* CdZn4O5 (cadmium zinc oxide) (P-4m2, #115): hybrid DFT (HSE06) density 5.93 g/cm3, energy relative to competing phases 28 meV/atom